Calculated properties

* NbZnCd2In3 (space group C2/m, monoclinic): PBEsol electronic DOS in a window of about ±0.2 eV centered on the Fermi energy 0.262 states/eV per atom
* B5P2As2Sb (space group R3m, rhombohedral): GFN1-xTB (tight binding) volume 13.3 Å³ per atom
* Pb2HgSTeSe (space group Cm, monoclinic): r2SCAN calculated E_g 0.48 eV
* Pb4CdSnS6 (space group P2/m, monoclinic): HSE12s calculated lowest direct bandgap 0.264 eV
* TiTa6Nb2 (space group P-3m1): PET-OMat-S (machine-learned potential) lowest optical phonon frequency at Γ (imaginary shown as negative) 53.92 cm^-1
* Sr2Zn2As3 (space group C2/m, monoclinic), -2.4% (001) biaxial strain: PET-OMAD-S (machine-learned potential) energy difference ΔE with respect to the unstrained lattice 8.656 meV atom⁻¹, mean in-plane normal stress in the tension-positive convention -2.561 GPa
* U3O8 (space group P-62m, hexagonal): HSE12s (remark: doubtful: it includes the strain energy of another functional's geometry) energy per atom referenced to the Cmmm structure 74.55 meV atom⁻¹
* SrCu (space group R-3m, rhombohedral), +1.5% biaxial strain in (0001), no Poisson relaxation: r2SCAN mean nearest-neighbour (NN) spacing 2.860 Å, smallest first-neighbour distance of strontium 3.205 Å, maximum distance from Sr to its first-shell neighbors 3.212 Å